Formula & System & Theory & Remark & Result \\
\hline
missing O atom near the interface of an Al2O3 film on Si(001) & within the amorphous Al2O3 layer, 6.7 Å from its boundary with the upper (001) face of Si (interface 1), bonded neighbors of the site: 3 Al & r²SCAN & one site in one model; includes a wider rearrangement of the stack; not converged with the cell's size; a lower structure may be missing; the same calculation in HSE06 missed its lab check & transition level above valence band of Si (+2/0) 0.29 eV \\
interstitial H near the interface of Si3N4 on Si(001) & 0.5 Å into the Si from interface 1, bonded to 1 N at charge +1, bonded to 1 Si at charge -1 & r²SCAN & one site in one model; a metastable level in HSE06; the H stays a proton, with its electrons on the stack's own atoms; its depth differs with its charge; the same calculation in HSE06 missed its lab check & transition level above valence band of Si (0/-1) 0.32 eV \\
Si vacancy near the SiO2/Si(001) interface (model 3) & 3.3 Å into the Si from interface 2, at a site bonded to 4 Si & r²SCAN & one site in one model; one charge is only metastable; a nearby site is lower; a lower state of another sort isn't counted; includes a wider rearrangement of the stack; the defect moves or rebonds away from this site; the same calculation in HSE06 missed its lab check & transition level above valence band of Si (0/-1) 0.86 eV \\
interstitial H near the interface of HfO2/SiO2 on Si(110) & 1.7 Å into the amorphous SiO2 from interface 4, the lower (110) face of Si against SiO2, bonded to 1 O at charge +1, bonded to 2 Hf at charge -1 & HISS & one site in one model; one charge is only metastable; the H stays a proton, with its electrons on the stack's own atoms; a charge may be bound only by the small cell; the same calculation in HSE06 missed its lab check & transition level above valence band of Si (+1/0) 1.74 eV \\